Calculated properties

Calculations on tetragonal VKAs [P4/nmm] with r2SCAN+rVV10 (remark: the magnetic order is undecided) yield a magnetic moment of 1.00 Bohr magnetons per atom.
With rev-vdW-DF2, we obtain for monoclinic TaSCl₂ [C2/m] a magnetic moment of 0.00 Bohr magnetons per atom.